Computed values

CaLiSb (Pnma, #62), Ni<sub>Li</sub>, 1/8 substitution | r2SCAN meta-GGA | largest spin moment on one atom 0.799 μB
CuBiS2 (Fdd2) | r2SCAN meta-GGA | calculated band gap 0.5 eV [expt.: CuBiS2 (Pnma): band gap = 1.65 eV]
Cs3ClBr2 (P-3m1), (10-10) surface, 8.7 Å film | HISS | calculated smallest direct gap 4.585 eV
SiGe (R3, #146), V<sub>Ge</sub><sup>×</sup> (next to 4 Si), 32 atoms/cell | DFT (PBEsol) | density of states within about 0.4 eV of the Fermi level 0.211 states/eV per atom
Al<sub>2</sub>MnSi (P6<sub>3</sub>/mmc, #194), Fe<sub>Al</sub>, 1/16 substitution | DFT (PBEsol) | substitution energy 0.4 eV
SnPbZn<sub>2</sub>Rb<sub>4</sub> (Amm2, #38), Sn<sub>Pb</sub><sup>×</sup>, 32 atoms/cell | r2SCAN meta-GGA | mean outward shift of the defect site's first shell of neighbours -0.028 Å | largest shift of a host atom 0.028 Å
VHf<sub>3</sub>S<sub>8</sub> (P2/m, #10), v<sub>Hf</sub><sup>×</sup> (site 3 of 3), 24-atom supercell, elemental reference states | rVV10 | formation energy 7.1 eV
NbMoS4 (Cm) | rev-vdW-DF2 | density of states within about 0.2 eV of the Fermi level 0.552 states/eV per atom
IrFe<sub>5</sub>(100) surface (Cmmm, #65), film thickness 4.0 Å | HSE06 hybrid DFT | density of states within about 0.2 eV of the Fermi level 0.447 states/eV per atom | spin polarisation near the Fermi level -45.17 % | largest spin moment on one atom 3.183 μB
Lu<sub>4</sub>Te<sub>2</sub>SeS (P2/m, #10) | r2SCAN meta-GGA | density 9.242 g/cm³ | mean distance to the nearest neighbour 2.765 Å | lattice constant a 7.052 Å | lattice constant b 4.014 Å | lattice constant c 7.147 Å | β of the conventional cell 108.8 °
ZnGa4As4S (R3m) | HISS+SOC | electron effective mass 0.09 m_e
BeCu2GeTe4 (I-4), neutral Ge interstitial, 40-atom cell, from the pure elements | r2SCAN+SOC (remark: doubtful: it includes the strain energy of another functional's geometry) | formation energy 2.1 eV
V<sub>2</sub>WNbO<sub>8</sub> (Cm, #8) | SOGGA | density of states within about 0.4 eV of the Fermi level 0.442 states/eV per atom | spin polarisation near the Fermi level 74.53 % | largest spin moment on one atom 1.908 μB
Sn<sub>3</sub>Au<sub>4</sub> (I-43d, #220), Sb<sub>Sn</sub>, 1/12 substitution | r2SCAN meta-GGA | lattice constant a 8.444 Å | mean distance from the doped site to its 8 nearest neighbours 2.968 Å | change in volume per atom 0.305 %
Zn<sub>4</sub>Sc<sub>5</sub>Mg(110) surface (P4/mmm, #123), film thickness 9.3 Å | HSE06 hybrid DFT (remark: doubtful: it includes the strain energy of another functional's geometry) | surface energy 1.4 J/m2
TiV<sub>2</sub>O<sub>5</sub>(001) surface (Cmcm, #63), film thickness 9.7 Å | DFT (PBEsol) | surface energy 1.2 J/m2